Calculated properties

otherwise Cl-covered Si(001)-2×1, reaction PH3(g) → PH2* + H* (dissociative adsorption) at the two atoms of one dimer (bare Si and bare Si), 2.36 nm² cell; r²SCAN+rVV10; P-Si distance at the transition state (a bond that the reaction forms) 2.28 Å; H-Si distance at the transition state (a bond that the reaction forms) 2.05 Å; P-H distance at the transition state (a bond that the reaction breaks) 1.58 Å; lower bound on the transition state's imaginary frequency 903 cm-1
clean ruthenium (0001) surface, reaction HfCl4 → HfCl3* + Cl* at a full inhibitor layer of 2,2,6,6-tetramethyl-3,5-heptanedione (enol) (bound by Hthd → C11H19O2* + ½ H2; 1.9 per nm²), less one molecule per cell,, lateral cell area: 1.57 nm²; rev-vdW-DF2//r²SCAN+rVV10 (remark: not checked against measurements); transition-state energy (relative to the separated reactants) -2.33 eV; activation barrier (from the adsorbed state) 0.14 eV; shift of the transition-state energy by the inhibitor (inhibited less uninhibited surface, each at its best site) 0.00 eV; reaction energy (from the separated reactants to the adsorbed products) -2.44 eV
(010)-oriented α-phase MoO$_3$ (initially adsorbate-free) with 2 F substituted per O removed, at 10.8 O removed per nm², reaction O(surface) + F2(g) → 2 F(surface) + 1/2 O2(g), lateral cell area of 1.29 nm²; HSE06//r²SCAN+rVV10 (remark: not checked against measurements; a rebuilt layer, which a real surface needn't reach; the slab may be too thin); mean reaction energy (from zero up to this coverage) -3.59 eV
amorphous InGaZnO4 of low density (4.75 g/cm³), O atom (bonded to 2 In and 1 Ga; 2.68 Å from the defect) at interstitial H (charge -1; as H on metal; nearest metals Zn at 1.7 Å, In at 1.8 Å, Zn at 2.9 Å, In at 3.2 Å and Ga at 3.3 Å); r2SCAN (remark: such values missed their lab check; a learned potential made the glass; usually not the lowest form at this charge); quadrupole coupling C_Q of ¹⁷O 5.38 MHz; field-gradient asymmetry η 0.25